ZnPbS2 in P4mm by SCAN (remark: doubtful: it includes the strain energy of another functional's geometry) -> heat of formation -0.44 eV/atom